Simulation summary

r²SCAN+rVV10 run on OH-terminated α-cristobalite SiO2(101) with 4.9 single Si-OH groups per nm², gain peak (mostly the rock of CH3 bonded to O) in the infrared difference spectrum (after less before, reacting groups only, field normal to the surface, 20 cm-1 line width) of the step O-H* + Si(nPr)(OMe)3 → O-Si(nPr)(OMe)2* + MeOH, cell area 1.6 nm² (remark: not checked against measurements; the product may have lower forms) finished: IR band strength gained per cell, quoted for a single line with the same peak height = 2.5 km/mol
r²SCAN+rVV10 run on clean Si(001)-2×1, gain peak (mostly the symmetric B-H stretch of BH2 bonded to Si) in the infrared difference spectrum (after less before, reacting groups only, field normal to the surface, 20 cm-1 line width) of the step BH3(g) → BH2* + H* (at the two atoms of one dimer (bare Si and bare Si)), 2.4 nm² cell (remark: not checked against measurements; this method's intensities are noisy on Si and Ge, and weak ones by twofold or more; the product may have lower forms) finished: IR band strength gained per cell, quoted for a single line with the same peak height = 29 km/mol
r²SCAN+rVV10 run on hydroxylated α-Al2O3(0001) (15.3 bridging OH/nm²), gain peak (mostly the symmetric C-H stretch of CH3 bonded to O; the lower in wavenumber of 2 such) in the infrared difference spectrum (after less before, reacting groups only, field normal to the surface, 20 cm-1 line width) of the step O-H* + Hf(OMe)4 → O-Hf(OMe)3* + MeOH, cell area 1.4 nm² (remark: not checked against measurements; the product may have lower forms) finished: IR band strength gained per cell, quoted for a single line with the same peak height = 6.2 km/mol
r²SCAN+rVV10 run on β-Si3N4(0001) with 6.0 NH2/nm² and 6.0 NH/nm², gain peak (mostly the twist of NH2 bonded to two Si; the lower in wavenumber of 2 such) in the infrared difference spectrum (after less before, reacting groups only, field normal to the surface, 20 cm-1 line width) of the step N-H* + MoF6 → N-MoF5* + HF, cell area 1.5 nm² (remark: not checked against measurements; the product may have lower forms) finished: IR band strength gained per cell, quoted for a single line with the same peak height = 190 km/mol
r²SCAN+rVV10 run on hydroxylated monoclinic HfO2(-111), with 2.3 terminal OH and 2.3 bridging OH per nm², gain peak (mostly the antisymmetric deformation of CH3 bonded to O) in the infrared difference spectrum (after less before, reacting groups only, field normal to the surface, 20 cm-1 line width) of the step O-H* + Hf(OMe)4 → O-Hf(OMe)3* + MeOH, 1.3 nm² cell (remark: not checked against measurements; the product may have lower forms) finished: IR band strength gained per cell, quoted for a single line with the same peak height = 2.6 km/mol
r²SCAN+rVV10 run on clean AlN(10-10), gain peak (mostly the wag of NH2 bonded to Al and N) in the infrared difference spectrum (after less before, reacting groups only, field normal to the surface, 20 cm-1 line width) of the step N2H4(g) → N2H3* + H* (at two bonded surface atoms (bare Al and bare N)), cell area 1.2 nm² (remark: not checked against measurements; the product may have lower forms) finished: IR band strength gained per cell, quoted for a single line with the same peak height = 31 km/mol